First-principles data

When Pd_Ta (site 1 of 2) in 4Hb-TaS2 (substituted fraction x = 1/12) is calculated with r2SCAN+D3(BJ), the N(E) within ~0.4 eV of EF is 0.492 states/eV per atom.

We ran HSE06 on TiV3S8 in Immm, no. 71 and found that its N(E) within ~0.4 eV of EF is 0.408 states/eV per atom.

When a neutral La vacancy in LaZn4 in Cmcm (30-atom cell) is calculated with r2SCAN+SOC, the N(E) within ~0.4 eV of EF is 0.566 states/eV per atom.

We ran PBEsol on Pb_Ga in LaPd4Ga in Cmmm, no. 65 (substituted fraction x = 1/6) and found that its N(E) within ~0.4 eV of EF is 0.374 states/eV per atom.